Simulation summary

| Crystal | Symmetry | System | Functional | Remark | Result |
|---|---|---|---|---|---|
| CdV₂Br₆ | C2/m | - | HSE12 | not the ground state | net magnetic moment μ 0.67 μB/atom |
| ordered Hf₀.₂₅Zr₀.₅Ti₀.₂₅S₂ | Pm | ultrathin sheet, 1 monolayer | PET-MAD-S 1.6+D3(BJ) (machine-learned potential) | - | cleavage energy Ecl 0.37 J/m2 |
| AlPt | - | (110)-oriented film, ≈9 Å thick, Al → Ga substitution at the outermost Al sites | PBEsol | - | mean nearest-neighbour (NN) spacing 2.575 Å; thickness between the outermost atoms 6.751 Å; shortest interatomic distance between a substituted site and the remainder of the film 2.666 Å |
| W₂TaS₄Se₂ | - | vanadium substituting for Ta in a sheet, 1 out of 5 | HSE06 | - | spin polarization near EF -4.02 %; largest single-site spin moment (m_max) 1.169 μB |
| TaNa₂CsS₄ | I4̄2m | - | HSE06 | doubtful | hole conductivity effective mass (directional harmonic mean) 2.117 m0 |
| Ag₅Zr | C2/m | Li(Ag) (next to 12 Ag), 1 out of 30 | PBEsol | - | density of states within about 0.4 eV of the Fermi energy 0.441 states/eV per atom |
| AlCu₂Pt | F4̄3m | (110) facet, 6.3 Å thick film | WC | doubtful | density of states within about 0.2 eV of the Fermi energy 0.432 states/eV per atom |
| SnPdBa | P2₁3 | - | PBEsol | - | bulk modulus 51 GPa |
| La2PtSe | R-3m | (11-20) surface, 12.4 Å film | PBEsol | - | density of states within about 0.2 eV of the Fermi energy 0.637 states/eV per atom |
| InSbS₄ | P2/m | ultrathin sheet, 1 monolayer | r²SCAN+rVV10 | - | E_form -0.39 eV per atom |
| Ga₂Ni₂ScLa | P3̄m1 | - | SOGGA | doubtful: it includes the strain energy of another functional's geometry | E_form -0.61 eV per atom |
| cinnabar-type cadmium(II) telluride | P3₁21 | Rh(Cd), 1 out of 12 | PBEsol | doubtful | total magnetic moment per cell 0.322 μB; largest single-site spin moment (m_max) 0.115 μB |